Calculated properties

Task: estimate the r2SCAN result for La2O(CN2)2 (C2/c).
Answer: average QTAIM atomic volume of La 18.6 Å³, average QTAIM atomic volume of C 5.9 Å³, average QTAIM atomic volume of O 13.2 Å³ and average QTAIM atomic volume of N 15.8 Å³